First-principles data

At the r2SCAN level, the (11-20) facet of calcium indium tantalum oxide Ca2InTaO6 (R3, #146) shows an E_surf of 1.38 J m⁻².
At the r2SCAN level, the (31-2) facet of magnesium hafnium nitride MgHf4N5 (C2/m, #12) shows an E_surf of 1.61 J m⁻².
At the r²SCAN+rVV10 level, the (31-1) facet of Sr4SeS3 (C2/m, #12) shows an E_surf of 0.55 J m⁻².
According to r2SCAN, the (100) facet of FeCo intermetallic (Fd-3m, #227) has an E_surf of 2.75 J m⁻².
At the r2SCAN level, the (103) facet of silver mercury aluminum selenide AgHg2AlSe4 (I-4, #82) shows an E_surf of 0.31 J m⁻².
At the r2SCAN level, the (31-1) facet of titanium nitride Ti5N2 (C2/c, #15) shows an E_surf of 2.52 J m⁻².
According to r2SCAN, the (100) facet of scandium gallium carbide Sc3GaC (Pm-3m, #221) has an E_surf of 1.58 J m⁻².
At the r2SCAN level, the (110) facet of CaCu3Ga2 intermetallic (Cmmm, #65) shows an E_surf of 1.04 J m⁻².
According to r²SCAN+rVV10, the (121) facet of AuSe4S2Br2 (P-1, #2) has an E_surf of 0.23 J m⁻².
At the r2SCAN level, the (010) facet of sodium bismuth tantalum oxide NaBi5Ta4O18 (Cm, #8) shows an E_surf of 0.85 J m⁻².
According to r2SCAN, the (20-1) facet of scandium hafnium nitride ScHf5N5 (C2/m, #12) has an E_surf of 1.72 J m⁻².
At the r²SCAN+rVV10 level, the (01-12) facet of lithium tin telluride LiSn2Te3 (P-3m1, #164) shows an E_surf of 0.35 J m⁻².
According to r²SCAN+rVV10, the (131) surface of Sr2Ho3Se6 (C2/m) has an E_surf of 0.61 J m⁻².
At the r2SCAN level, the (110) facet of Ho3Co2Al5 intermetallic (P4/mbm, #127) shows an E_surf of 1.51 J m⁻².
At the r²SCAN+rVV10 level, the (010) facet of rubidium lanthanum niobium oxide RbLaNb2O7 (Imma, #74) (remark: may be polar) shows an E_surf of 1.28 J m⁻².
According to r2SCAN, the (111) facet of gallium metaphosphate (Cc, #9) (remark: may be polar) has an E_surf of 1.01 J m⁻².